the first transition state in the aqueous cleavage of the Si-H bond of SiF3-H by acid hydrolysis with H3O⁺ (3 further explicit waters, etchant at 1 mol/L, associative path; at this point: 2 Si-O bonds form and H transfer) was studied in ωB97M-V/SMD//B3LYP-D4, where its Si-H Wiberg bond order (bond to the leaving group) equals 0.83, its central Si atomic charge (IAO) equals 1.75 e and its IAO charge q(H) of the leaving atom equals -0.25 e.